Calculated properties

## Hf6NiTe2 (P31m), neutral Ni-on-Hf antisite (14-fold site), 27-atom cell
SG4 results
DOS within ~0.4 eV of EF: 0.643 states/eV per atom

## Na2YInI6 (R3), Mn substituting for Na (site 2 of 2), 1 in 6
r2SCAN+rVV10 results
net magnetic moment of the simulation cell (spin only): 4 Bohr magnetons
maximum atom-resolved spin moment: 4.171 Bohr magnetons

## In2Sn7 (P-31m, No. 162)
DFT (LDA) results
DOS within ~0.2 eV of EF: 0.440 states/eV per atom

## AlB2-type CrB2 (P6/mmm, No. 191)
PBEsol+DMFT results
largest screened d-shell local moment in the paramagnetic phase: 1.038 Bohr magnetons
largest equal-time local magnetic moment of any d shell: 2.139 Bohr magnetons

## ZrPd2Sb (P6_3/mmc, No. 194), Sb-site As (As_Sb), 1 out of 8
r2SCAN+SOC results
DOS within ~0.4 eV of EF: 0.518 states/eV per atom

## BeCdZnTe3 (P3m1), (11-20) surface, 8.5 Å film
WC results
ionisation energy: 5.34 eV

## zinc blende GaP (F-43m, No. 216), Ga-site Se (Se_Ga), x_Se = 6.25%
DFT (LDA) results
theoretical maximum bandgap in the neighbourhood of the Fermi energy: 0.541 eV
theoretical ε(lowest unoccupied) − ε(highest occupied): 0.092 eV
observed: undoped GaP (zinc blende, F-43m): band gap 2.26 eV (indirect)

## NbWTe4 (Cm, No. 8)
r2SCAN+D3(BJ) results
average layer-to-layer distance: 6.880 Å